DFT results

| formula | system | theory | DOS near EF (about ±0.4 eV) [states/eV per atom] |
|---|---|---|---|
| WReSe2S2 | two-dimensional structure | optB88-vdW | 0.411 |